{"formula": "Sr2MnPdO5", "sg": "P4/mmm", "xc": "DFT (r2SCAN)", "largest atomic moment [μB]": 2.39, "magnetisation [T]": 0.00, "size of the spin polarisation at Fermi level [%]": 0.0, "lead of parallel spins over the best other order [meV per magnetic atom]": -47}